Formula, Space group, Case, Functional, Remark, Result
ordered Hf0.5Zr1.5Ni, P4mm, -, PBEsol, -, average DOS within approximately ±0.2 eV of the Fermi level 0.876 states/eV per atom; polycrystalline shear modulus in the Voigt-Reuss-Hill approximation 49.46 GPa; E_VRH 132.2 GPa; elastic modulus C11 217.6 GPa; elastic modulus C12 85.93 GPa; elastic modulus C13 106.9 GPa
NiCu2ScB, P4/mmm, -, r2SCAN, -, average DOS within approximately ±0.2 eV of the Fermi level 0.491 states/eV per atom
Cu7Au, Fm-3m, -, r2SCAN, -, average DOS within approximately ±0.2 eV of the Fermi level 0.295 states/eV per atom
ZnRh3, P63/mmc, -, PBEsol, -, average DOS within approximately ±0.2 eV of the Fermi level 1.334 states/eV per atom
ScZrP2, P4/mmm, -, r²SCAN+SOC, -, average DOS within approximately ±0.2 eV of the Fermi level 0.334 states/eV per atom; avg. Fermi velocity vF 7.274 10⁵ m/s
CsCl-type AgLa, Pm-3m, -, BEEF-vdW, -, average DOS within approximately ±0.2 eV of the Fermi level 1.175 states/eV per atom; avg. Fermi velocity vF 4.066 10⁵ m/s; ħω_p (directional average) 4.573 eV; direction-averaged ρλ 11.90 10⁻¹⁶ Ω m²
GaIn3Y4Se2, Pm, "uniaxially strained by +2.4% along [010], zero transverse strain", HSE06, -, average DOS within approximately ±0.2 eV of the Fermi level 0.196 states/eV per atom; strain energy per atom 5.924 meV atom⁻¹; uniaxial stress σ (positive in tension) 3.083 GPa
TiLuSi, P4/nmm, -, WC, -, average DOS within approximately ±0.2 eV of the Fermi level 0.902 states/eV per atom
Cr2FeS4, C2/m, -, r²SCAN+rVV10, -, average DOS within approximately ±0.2 eV of the Fermi level 0.578 states/eV per atom
TaRhAl, Imma, on the lattice of TaCuAl, r2SCAN, -, average DOS within approximately ±0.2 eV of the Fermi level 0.900 states/eV per atom
ScCa2Se3, Immm, -, rVV10, -, average DOS within approximately ±0.2 eV of the Fermi level 0.442 states/eV per atom
Ru, -, under uniaxial strain of +1.5% in the [11-20] direction, rSCAN, -, average DOS within approximately ±0.2 eV of the Fermi level 0.777 states/eV per atom; avg. Fermi velocity vF 6.696 10⁵ m/s
ZrHfC, Pmn21, lattice fixed to that of HfTiC, optB86b-vdW, -, average DOS within approximately ±0.2 eV of the Fermi level 0.637 states/eV per atom
La2YHf, Pmmm, -, rev-vdW-DF2, -, average DOS within approximately ±0.2 eV of the Fermi level 1.244 states/eV per atom; avg. Fermi velocity vF 3.200 10⁵ m/s
NiCu2Mo, P4/mmm, lattice fixed to that of MoRu2Ni, r2SCAN, -, average DOS within approximately ±0.2 eV of the Fermi level 0.559 states/eV per atom; avg. Fermi velocity vF 3.106 10⁵ m/s; spin polarization near the Fermi level -43.47 %; largest single-site spin moment (m_max) 1.575 μ_B
NiAg3, Pmmm, -, r²SCAN+rVV10, -, average DOS within approximately ±0.2 eV of the Fermi level 0.467 states/eV per atom; avg. Fermi velocity vF 5.272 10⁵ m/s
PdCu2Ir2, R-3m, -, PBEsol, -, average DOS within approximately ±0.2 eV of the Fermi level 0.751 states/eV per atom; polycrystalline shear modulus in the Voigt-Reuss-Hill approximation 109.4 GPa; E_VRH 286.2 GPa; elastic modulus C11 458.5 GPa; elastic modulus C12 169.5 GPa; elastic modulus C13 149.5 GPa
Ag4CuCd, C2/m, -, optB86b-vdW, -, average DOS within approximately ±0.2 eV of the Fermi level 0.274 states/eV per atom
GaPtRuGe, F-43m, -, MS2, -, average DOS within approximately ±0.2 eV of the Fermi level 0.979 states/eV per atom; avg. Fermi velocity vF 3.089 10⁵ m/s
PbHf2, Cmcm, lattice fixed to that of Ti2Pb, optB88-vdW, -, average DOS within approximately ±0.2 eV of the Fermi level 0.697 states/eV per atom
TiN, -, (111)-plane biaxial strain: -1%, PBEsol, -, average DOS within approximately ±0.2 eV of the Fermi level 0.397 states/eV per atom; avg. Fermi velocity vF 7.337 10⁵ m/s; strain energy per atom 3.455 meV atom⁻¹; average in-plane stress (tensile positive) -6.016 GPa
Zr2HfLuN, P4/mmm, -, r2SCAN, -, average DOS within approximately ±0.2 eV of the Fermi level 0.867 states/eV per atom; ħω_p (directional average) 3.631 eV; basal-plane Drude plasma energy ħω_p 3.805 eV; c-axis Drude plasma frequency 3.256 eV; direction-averaged ρλ 13.54 10⁻¹⁶ Ω m²; basal-plane ρλ 12.18 10⁻¹⁶ Ω m²
Ir3Co2Ti3, P-62m, -, AM05, -, average DOS within approximately ±0.2 eV of the Fermi level 0.950 states/eV per atom
Rh2Ni3, I4/mmm, -, HSE06, doubtful: the cell isn't fully relaxed, average DOS within approximately ±0.2 eV of the Fermi level 0.471 states/eV per atom; spin polarization near the Fermi level -47.06 %; largest single-site spin moment (m_max) 1.211 μ_B
GaWHfC, P-3m1, -, r2SCAN, -, average DOS within approximately ±0.2 eV of the Fermi level 0.323 states/eV per atom
Cu2NiSr, R3m, -, LDA (VWN), -, average DOS within approximately ±0.2 eV of the Fermi level 0.469 states/eV per atom; avg. Fermi velocity vF 5.285 10⁵ m/s
VTa2WC3, R3m, -, HSE06, -, average DOS within approximately ±0.2 eV of the Fermi level 0.311 states/eV per atom
Rh4YMg, F-43m, -, HSE06, -, average DOS within approximately ±0.2 eV of the Fermi level 0.617 states/eV per atom
Al2NiCo, P4/mmm, lattice fixed to that of CoNiZn2, PBEsol+SOC, -, average DOS within approximately ±0.2 eV of the Fermi level 0.343 states/eV per atom
SrCu4Ag, F-43m, on the lattice of SrPd4Ag, HSE06, -, average DOS within approximately ±0.2 eV of the Fermi level 0.426 states/eV per atom
Y3Ru2Au, P4/mmm, -, PBEsol, -, average DOS within approximately ±0.2 eV of the Fermi level 0.466 states/eV per atom; polycrystalline shear modulus in the Voigt-Reuss-Hill approximation 42.90 GPa; E_VRH 114.1 GPa; elastic modulus C11 197.7 GPa; elastic modulus C12 53.43 GPa; elastic modulus C13 89.30 GPa
ordered Sn0.375Si0.125Ge0.5, R3m, -, r²SCAN-L, -, average DOS within approximately ±0.2 eV of the Fermi level 0.117 states/eV per atom